DFT results

We ran r2SCAN + SOC on half-Heusler ZrCoBi and found that its electronic band gap at the r2SCAN+SOC level is 1.10 eV.